{"formula": "HI adsorbed on Ru(0001) precovered with 2.0 CH2CHCHCH2 per nm²", "case": "1.02 nm² cell", "xc": "rev-vdW-DF2", "remark": "this method missed its lab check on clean surfaces", "adsorption energy, with more negative values meaning stronger binding [eV]": -0.71}
{"formula": "CH3N(CH3)CHCH2 adsorbed on Al-terminated NiAl(100)", "xc": "rev-vdW-DF2", "remark": "this method missed its lab check", "adsorption energy, with more negative values meaning stronger binding [eV]": -2.42, "formation energy relative to CH₄(g), NH₃(g) and H₂(g) [eV]": 1.99}
{"formula": "SiF₄ on the fully Si–Cl terminated Si(111) surface", "case": "coverage 0.87 × 10¹⁴ cm⁻², molecular state", "xc": "HSE06-D3//r²SCAN+rVV10", "remark": "not checked against measurements", "Ead (negative values indicate attraction to the surface) [eV]": -0.18}
{"formula": "MoBr₄ adsorbed on the Mo(110) surface precovered with 10.7 × 10^14 CO/cm²", "case": "simulation cell of 1.12 nm² in the surface plane", "xc": "r²SCAN+rVV10//rev-vdW-DF2", "remark": "the same calculation in rev-vdW-DF2 missed its lab check on clean surfaces; it may split as it lands; a ligand has nearly left the adsorbed molecule", "adsorption energy, with more negative values meaning stronger binding [eV]": -1.79}
{"formula": "adsorbed SiCl₃I on Ni–Si-terminated NiSi(010) (lattice constants ordered b < a < c)", "xc": "RPBE//rev-vdW-DF2", "remark": "the same calculation in rev-vdW-DF2 missed its lab check", "adsorption energy, with more negative values meaning stronger binding [eV]": 0.27, "formation energy relative to HCl(g), SiH₄(g), HI(g) and H₂(g) [eV]": -2.34}
{"formula": "HNMe2 adsorbed on hydroxylated α-Al2O3(0001), with 5.1 terminal OH and 5.1 bridging OH per nm²", "case": "coverage 0.73 × 10¹⁴ cm⁻², molecular state", "xc": "HSE06-D3//r²SCAN+rVV10", "remark": "not checked against measurements; at best metastable, as a reacted form is lower in r2SCAN+rVV10; a bond of the surface opens", "Ead (negative values indicate attraction to the surface) [eV]": -1.30}
{"formula": "BCl₃ on β-Si₃N₄(10-10) with surface coverages of 4.5 NH₂/nm² and 4.5 NH/nm²", "case": "coverage 0.76 × 10¹⁴ cm⁻², molecular state", "xc": "r²SCAN+rVV10", "remark": "not checked against measurements", "Ead (negative values indicate attraction to the surface) [eV]": -1.75}
{"formula": "MoO₂Cl/Mo₃Si(110) (Si-terminated, Si precoverage 17.7 nm⁻²)", "case": "simulation cell of 1.35 nm² in the surface plane", "xc": "r²SCAN+rVV10//rev-vdW-DF2", "remark": "the same calculation in rev-vdW-DF2 missed its lab check on clean surfaces; the search may have missed a lower arrangement of the layer", "adsorption energy, with more negative values meaning stronger binding [eV]": -4.09}
{"formula": "ScI₃/Al₃Sc(111) adsorption system (Al/Sc-terminated, 3.4 CH₃CH(CH₂)CH₃/nm² preadsorbed)", "case": "simulation cell of 1.16 nm² in the surface plane", "xc": "RPBE//rev-vdW-DF2", "remark": "the same calculation in rev-vdW-DF2 missed its lab check on clean surfaces; the layer rearranges into a higher form than its reference, and a lower one may exist", "adsorption energy, with more negative values meaning stronger binding [eV]": 1.70, "adsorption energy relative to that on the clean surface (positive = destabilized) [eV]": 3.91}
{"formula": "AlH3(N(CH3)3) adsorbed on Rh(111) precovered with 2.5 Me-amd per nm²", "case": "1.57 nm² cell, Me-amd: N,N'-dimethylacetamidinate", "xc": "rev-vdW-DF2", "remark": "this method missed its lab check on clean surfaces; it may split as it lands", "adsorption energy, with more negative values meaning stronger binding [eV]": -3.18}
{"formula": "CH₂CCHCCH/ScSi(010) (Sc/Si-terminated, axis convention c < a < b)", "xc": "rev-vdW-DF2", "remark": "this method missed its lab check", "adsorption energy, with more negative values meaning stronger binding [eV]": -3.63, "reaction energy of formation from gaseous CH₄ and gaseous H₂ [eV]": 5.74}
{"formula": "adsorbed Al(C₂H₅)₃ on Al/Ru-terminated RuAl(110)", "xc": "rev-vdW-DF2", "remark": "this method missed its lab check", "adsorption energy, with more negative values meaning stronger binding [eV]": -2.38, "formation energy, ΔE_form, using solid Al, CH₄ gas and H₂ gas as references [eV]": 2.03}
{"formula": "atomic I adsorbed on Al/Cu-terminated θ-CuAl2(101)", "xc": "RPBE//rev-vdW-DF2", "remark": "the same calculation in rev-vdW-DF2 missed its lab check", "adsorption energy, with more negative values meaning stronger binding [eV]": -2.40, "reaction energy of formation from gaseous HI and gaseous H₂ [eV]": -1.37}
{"formula": "additional Cl atom adsorbed on the Al-terminated (110) surface of Al₃Ta carrying 8.6 preadsorbed Cl per nm²", "case": "simulation cell of 1.4 nm² in the surface plane", "xc": "r²SCAN+rVV10//rev-vdW-DF2", "remark": "the same calculation in rev-vdW-DF2 missed its lab check on clean surfaces; the surface itself rearranges; an adsorbed state may be short-lived; the layer has a lower arrangement that the search missed; may include a further rebuilding of the surface", "adsorption energy, with more negative values meaning stronger binding [eV]": -3.20}
{"formula": "pyridine adsorbed on fluorinated rutile GeO2(110), with 5.6 terminal F and 5.6 bridging F per nm²", "case": "coverage 0.93 per nm², intact", "xc": "RPBE-D3//r²SCAN+rVV10", "remark": "not checked against measurements; the gap nearly closes, so it's sensitive to the cell and method; depends on the slab's thickness", "Ead (negative values indicate attraction to the surface) [eV]": -0.52}
{"formula": "Ir(111) precovered with 3.9 N/nm², with cyclo[C(CHCH₃)CHCHCHCH] adsorbed", "case": "simulation cell of 1.03 nm² in the surface plane", "xc": "RPBE//rev-vdW-DF2", "remark": "the same calculation in rev-vdW-DF2 missed its lab check on clean surfaces", "adsorption energy, with more negative values meaning stronger binding [eV]": -1.02, "adsorption energy relative to that on the clean surface (positive = destabilized) [eV]": 0.65}
{"formula": "SiH₃(NiPr₂)(ads) on clean Ti(0001)", "case": "coverage 0.84 × 10¹⁴ cm⁻², molecular state", "xc": "rev-vdW-DF2", "remark": "the same calculation in r2SCAN+rVV10 missed its lab check; the program warned about an electronic state; at best metastable, as a reacted form is lower in r2SCAN+rVV10", "Ead (negative values indicate attraction to the surface) [eV]": -0.59}
{"formula": "RuCp2 adsorbed on fluorinated bixbyite In2O3(111), with 10.1 F per nm²", "case": "coverage 0.56 per nm², intact", "xc": "HSE06-D3//r²SCAN+rVV10", "remark": "not checked against measurements; the gap nearly closes, so it's sensitive to the cell and method; one of several forms of this termination", "Ead (negative values indicate attraction to the surface) [eV]": -0.87}
{"formula": "NO adsorbed on bare hexagonal La2O3(0001)", "case": "coverage 0.83 per nm², intact", "xc": "ωB97M-V//r²SCAN+rVV10", "remark": "not checked against measurements", "Ead (negative values indicate attraction to the surface) [eV]": -0.13}
{"formula": "MeOH adsorbed on GaN(10-10), with one F on each top Ga and one H on each top N", "case": "coverage 1.01 × 10¹⁴ cm⁻², molecular state", "xc": "r²SCAN+rVV10", "remark": "not checked against measurements", "Ead (negative values indicate attraction to the surface) [eV]": -0.84}
{"formula": "Si₂Cl₆ on Si-terminated CoSi₂(111) with 5.4 Co atoms per nm² preadsorbed", "case": "simulation cell of 1.12 nm² in the surface plane", "xc": "rev-vdW-DF2", "remark": "this method missed its lab check on clean surfaces", "adsorption energy, with more negative values meaning stronger binding [eV]": -1.16}
{"formula": "Pt(CH3)2(CO)2 adsorbed on Si-terminated PtSi(011) (axes b < a < c) precovered with 3.8 CH3 per nm²", "case": "simulation cell of 1.58 nm² in the surface plane", "xc": "r²SCAN+rVV10//rev-vdW-DF2", "remark": "the same calculation in rev-vdW-DF2 missed its lab check on clean surfaces", "adsorption energy, with more negative values meaning stronger binding [eV]": -1.54}
{"formula": "HF adsorbed on the F-precovered Si-terminated C54-TiSi₂(111) surface (15.4 F/nm²)", "case": "simulation cell of 1.36 nm² in the surface plane", "xc": "r²SCAN+rVV10//rev-vdW-DF2", "remark": "the same calculation in rev-vdW-DF2 missed its lab check on clean surfaces; the surface itself rearranges; the layer rearranges into a lower form than its reference; the layer has a lower arrangement that the search missed; may include a further rebuilding of the surface", "adsorption energy, with more negative values meaning stronger binding [eV]": -0.39, "adsorption energy relative to that on the clean surface (positive = destabilized) [eV]": -0.17}
{"formula": "SiH₂Cl₂/RhSi(011) (MnP-type, b < a < c setting, Si-terminated) with 8.8 Cl/nm² preadsorbed", "case": "simulation cell of 1.58 nm² in the surface plane", "xc": "r²SCAN+rVV10//rev-vdW-DF2", "remark": "the same calculation in rev-vdW-DF2 missed its lab check on clean surfaces", "adsorption energy, with more negative values meaning stronger binding [eV]": -0.35}